Calculated properties

Pr2Dy3Si4 (P21/c), (111) surface / DFT-r2SCAN / surface energy σ: 1.3 J/m2
PbZrO4 (P2/c), (010) surface / DFT-r2SCAN / surface energy σ: 1.0 J/m2
BrMo$_3$S$_3$ (#148) / r2SCAN+rVV10 / formation energy from the elements: -0.8 eV/atom
CaGa$_2$P$_2$ (#194) / DFT-HSE06 / average volume per atom: 21 A^3/atom
CHoRu$_3$ (#221) / DFT-r2SCAN / average interband ε$_2$ from 800 to 2500 nm: 23.2 / average C$_{abs}$/V of a small sphere in water (λ = 700–1350 nm): 6.64 μm² per μm³ / average C$_{abs}$/V of a small sphere in water (λ = 400–700 nm): 8.7 μm² per μm³
Ag2SiSe3 (P21/c), (10-1) surface / DFT-r2SCAN / surface energy σ: 0.2 J/m2
IrGa2 (Fm-3m) / r2SCAN+rVV10 / bulk modulus: 158 GPa
HfNZr$_2$ (#36) / DFT-r2SCAN / formation energy from the elements: -1.0 eV/atom
Ga$_4$O$_8$Si (#12) / DFT-HSE06 / formation energy from the elements: -2.1 eV/atom
palmierite-type barium orthovanadate (10$\bar{1}$1) / r2SCAN+rVV10 / surface energy σ: 0.8 J/m2
Na$_2$O$_{25}$Ti$_{12}$ (#1) / HSE06, of the electrons alone, at long wavelengths / birefringence: 0.213 / n: 2.109
Au$_2$CaMg$_4$ (#136) / DFT-r2SCAN / G: 21 GPa / E: 56 GPa